Formula, Symmetry, Case, Theory, Remark, Result
a-In–Ga–Zn–O with cation ratio In:Ga:Zn = 2:1:2, -, "O atom (bonded to 2 Ga and 2 Zn; 3.90 Å from the defect) at an O vacancy (charge +2; the missing O was bonded to 2 In and 1 Zn; nearest metals In at 2.3 Å, Zn at 2.6 Å, Zn at 2.8 Å, In at 2.9 Å and Zn at 3.2 Å)", r²SCAN, "not checked against measurements; a learned potential made the glass; without the cell's charged background, about 0.2 eV higher per unit of positive charge; with the core hole its sign may differ", "O 1s XPS binding energy shift (initial-state approximation) referenced to the mean of all O sites in the defect-free film 0.54 eV; ΔE_B(O 1s, initial state) with respect to the same site in the defect-free cell 0.19 eV"
Si dangling bond (backed by three C) with P in place of the Si near the interface of nitrided SiO2 on the polar faces of 4H-SiC, -, "0.7 Å into the 4H-SiC from interface 1, the Si face, (0001), of 4H-SiC against nitrided SiO2", r²SCAN, one site in one model; shallow levels aren't counted, stable charge state in the p-type limit (E_F at the top of the 4H-SiC valence band) 1 e; stable charge state at the CBM of 4H-SiC 0.00 e
perovskite PbTiO3 with 6 Ti replaced by Zr in a supercell of 8 formula units, -, "one quasi-random cell, stress-free, space group Cc, pseudocubic axes a ≤ b ≤ c, single domain at 0 K and fixed strain", GGA-PBEsol, "the same calculation in r2SCAN+rVV10 missed its lab check; the cell is polar, so this may be a frozen ferroelectric's response", "smallest principal static dielectric constant ε_s,min 45.5; middle eigenvalue of the static dielectric tensor 102; largest eigenvalue of the static dielectric tensor 114"
monoclinic hafnium(IV) oxide, "P21/c, No. 14", "defect pair of an Y-on-Hf substitution and H in an interstitial position (Y_Hf–H_i), in its lowest form at each charge", r²SCAN, the pair may not be bound; not checked against measurements, trap level E_t − E_v (2−/0) 3.48 eV; linear pressure coefficient of ε(0/-2) − E_VBM 15 meV/GPa; pressure coefficient of E_C − ε(0/-2) -9 meV/GPa
non-crystalline In-Zn oxide of metal composition In:Zn = 2:1, -, "In atom (neighbours O at 2.09, 2.10, 2.11, 2.17 and 2.48 Å; H at 1.87 Å; nearest metal Zn at 3.21 Å; 1.87 Å from the defect) at an O vacancy holding two H (charge 0; as two H on metals; the missing O was bonded to 3 In and 1 Zn; nearest metals In at 2.0 Å, In at 2.1 Å, In at 2.4 Å, Zn at 2.7 Å and In at 3.3 Å)", LAK on r2SCAN geometries, "such values missed their lab check, which had only other elements; a learned potential made the glass", ¹¹⁵In NQCC (C_Q) 210 MHz; asymmetry parameter η of the electric field gradient tensor 0.60
ordered Mg0.5Zn0.5Se, "P-4m2, No. 115", "Ni in an interstitial position (Ni_i), an ordered alloy", DD-RSH-CAM, a lower state may be missing; this method missed its lab check on levels, photoluminescence linewidth at 300 K for recombination of a conduction-band electron with the defect in charge state +2 0.35 eV
a-In–Ga–Zn–O with cation ratio In:Ga:Zn = 2:3:1, -, "O atom (bonded to 1 In, 2 Ga and 1 Zn; 2.70 Å from the defect) at an O vacancy with one H 6.0 Å away (charge -1; as H on metal; the missing O was bonded to 1 In and 2 Ga; the metals nearest to the vacant site are In at 2.0 Å, Zn at 2.3 Å, Ga at 2.5 Å, Ga at 3.0 Å and In at 3.1 Å)", r²SCAN, "such values missed their lab check; a learned potential made the glass; it may ionize in a larger cell; metals trap two of the electrons, and in HSE06 such forms are almost never as stable as charge +1", ¹⁷O quadrupolar coupling constant C_Q 1.77 MHz; asymmetry parameter η of the electric field gradient tensor 0.68
outdiffusion of atomic fluorine at the silicon/titanium-terminated TiSi(210) surface, -, "axes b < c < a, 1.0 F atoms/nm², from its most stable site up to 2.15 Å deep to that on the surface", RPBE on rescaled rev-vdW-DF2 geometries, not checked against measurements; a host atom moved far off its site, overall activation barrier E_a (not ZPE-corrected) 0.37 eV
oxygen-assisted abstraction RhCl(CO)2* + O* → RhCl(CO)* + CO2* on Rh(111) precovered with 9.9 O per nm², -, 1.01 nm² cell, harmonic transition-state theory on r2SCAN+rVV10//rev-vdW-DF2, "the same calculation in rev-vdW-DF2 missed its lab check on clean surfaces' barriers; the layer rearranges into a higher form than its reference, and a lower one may exist; the search may have missed a lower arrangement of the layer; the barrier may be too low, as DFT didn't follow the whole path; DFT didn't follow the whole path; the slab's lower magnetic state isn't used; may be too fast, as any rise to the separated fragments isn't counted", "lg(k_f/s⁻¹) at 200 °C, site-normalised, unit coverages -2.1; lg(k_f/s⁻¹) at 300 °C, site-normalised, unit coverages 0.5; lg(k_f/s⁻¹) at 400 °C, site-normalised, unit coverages 2.4"
β-gallium sesquioxide, "C2/m, No. 12", "defect pair of a Sn-on-Ga substitution and an O interstitial (Sn_Ga–O_i), charge 0, spin 1/2, on the Ga site with 6 O at a mean 2.00 Å, about C1 symmetry, nucleus: O with 2 Ga at 2.01 to 2.22 Å, 2 O at 2.11 to 2.15 Å and 1 Sn at 2.20 Å, part of the defect and with the most spin", r2SCAN on HSE06 geometries, this charge is never the stable one; in a test radical the isotropic part was over 25% off the all-electron value, a_iso(¹⁷O) -76.7 MHz; ¹⁷O dipolar hyperfine coupling T (A∥ = a_iso + 2T) -104 MHz
C-type yttrium sesquioxide, -, "defect pair of a N-on-O substitution and a Si-on-Y substitution (N_O–Si_Y), charge 0, C1 symmetry, local vibrational mode: the highest of 4, mainly a stretch of Si-N", RPBE at r2SCAN's lattice, "its lab check passed, but had no case like this", vibrational frequency in the harmonic approximation 781 cm⁻¹
the reaction Zr(MeCp)2* → Zr(cyclo[C(CH2)CHCHCHCH])(MeCp)* + H* on Al-terminated D023-ZrAl3(110), -, -, rev-vdW-DF2, -, "breaking C-H bond distance at the TS 1.72 Å; abs(ν_imag) at the TS, rigid slab 895 cm⁻¹; transition-state net Bader charge of the adsorbate -0.60 e; ZPE difference between transition state and initial state -0.19 eV"
amorphous Al2O3 surface at a coverage of 7.2 OH per nm², -, "C atom (bonded to O and 2 C; one of 2 alike) of intact adsorbed acetylacetone (enol), coverage 0.90 per nm²", HSE06 ΔSCF on r2SCAN+rVV10 geometries, "not checked against measurements; one small patch, and a learned potential made the glass; the surface is metastable, as it has a lower form; less sure, as electrons probably drifted into a level that the hole pulls down", "ΔBE of C 1s with respect to C bonded to O and 2 C in isolated acetylacetone (C-O 1.25 Å, C-C 1.43 to 1.50 Å) 0.30 eV"
reaction Al(C2H5)3Cl* + NiCl* → Al(C2H5)2Cl* + Ni(C2H5)Cl* on the Al-terminated Ni2Al3(10-11) surface, -, -, RPBE//rev-vdW-DF2, -, activation barrier with respect to the separately adsorbed reactants 1.41 eV
non-crystalline In-Zn oxide of metal composition In:Zn = 1:1, -, "O atom (bonded to 2 In and 2 Zn; 3.18 Å from the defect) at an O vacancy holding one H (charge -1; as H on metal; the missing O was bonded to 1 In and 2 Zn; nearest metals Zn at 1.7 Å, In at 1.9 Å, Zn at 2.0 Å, Zn at 3.1 Å and Zn at 3.4 Å)", r²SCAN, "such values missed their lab check; a learned potential made the glass; it may ionize in a larger cell; metals trap two of the electrons, and in HSE06 such forms are almost never as stable as charge +1", ¹⁷O quadrupolar coupling constant C_Q 2.62 MHz; asymmetry parameter η of the electric field gradient tensor 0.75
a-In–Ga–Zn–O with cation ratio In:Ga:Zn = 1:1:2, -, "18 In atoms, defect-free, quenched sample 7", r²SCAN, not checked against measurements; a learned potential made the glass, atom-to-atom spread (1σ) of the initial-state In 1s shift 0.29 eV; lowest initial-state In 1s BE shift relative to the site average -0.49 eV; maximum initial-state In 1s CLS (site BE minus the atoms' mean BE) 0.64 eV
4H-carborundum, "P63mc, No. 186", "defect pair of an O-on-C substitution and a Sc-on-Si substitution (O_C–Sc_Si), on the hexagonal site of C and the quasi-cubic site of Si, net spin 1 μB at charge 0 and 0 μB at charge -1", DD-r2SCAN, such values missed their lab check, PL band width W(0 K) for hole capture by the -1 state 0.47 eV
"TaCl5 adsorbed on bare TiN(111), ending in Ti", -, "coverage 1.08 per nm², intact", rev-vdW-DF2, "the same calculation in r2SCAN+rVV10 missed its lab check; at best metastable, as a reacted form is lower in r2SCAN+rVV10", "electronic adsorption energy ΔE_ads, exothermic negative -6.15 eV"
GaAs (gallium monoarsenide), -, "defect pair of a Zn-on-Ga substitution and a vacancy on the Ga sublattice (Zn_Ga–V_Ga), in the lowest form on its migration path", GGA-PBEsol, the pair may not be bound; a rival form or path lies close; the same calculation in r2SCAN missed its lab check, "relaxation volume (charge state -4, electron reservoir at the VBM) -17.6 Å3; relaxation volume in charge state -4 with the Fermi level at the conduction band minimum -86.1 Å3"
GaP (gallium monophosphide), -, "defect pair of an O-on-P substitution and H in an interstitial position (O_P–H_i), charge +2, Cs symmetry", PBEsol at r2SCAN's lattice, -, O-H bond distance at the defect in the 64-site cell with one k-point 0.989 Å
ZnO (zinc monoxide), -, "defect pair of an Ag-on-Zn substitution and H in an interstitial position (Ag_Zn–H_i), charge +1, spin 1/2, about Cs symmetry", HSE, sensitive to the k-mesh, integrated spin density summed over all Ag sites 0.39 electrons; integrated spin density summed over all H sites -0.01 electrons; integrated spin density summed over all O sites 0.60 electrons; integrated spin density summed over all Zn sites 0.02 electrons
ceria (ceric oxide), -, "Sc-on-Ce substitution (Sc_Ce), net spin 2 μB at charge +1 and 1 μB at charge 0", HSE, "the same atoms are lower as another defect; the carrier changes its orbital on the way; from an extrapolated curve; such barriers missed their lab check, and real ones can be far lower", "electron capture barrier E_b (classical, CCD, initial charge state q = +1) 0.42 eV; classical h⁺ capture barrier (CCD curve crossing, q_initial = 0) 0.01 eV"
Zn_6 cluster on the clean TiC(100) surface, -, unreacted with the surface, r2SCAN+rVV10, "this method missed its lab check; a larger cell may hold a lower, longer shape", energy change on going from the flat-lying to the heaped or upright form 0.01 eV
wz-Al0.67Sc0.33N alloyed with As at an anion fraction of 8.33%, -, "stress-free, one quasi-random Al32Sc16N44As4 cell", r2SCAN+rVV10, -, effective coordination number of As 4.5; mean bond length at As sites 2.452 Å